Al₂BP₂As (P3m1), ε_biax = -0.5% in the (0001) plane by GGA-PBEsol → mean atomic volume 18.1 Å^3/atom